First-principles data

At the HSE06 level, monoclinic Cs3 Se6 Tl1 U2 in C2/m, No. 12 shows a calculated least direct gap of 1.72 eV.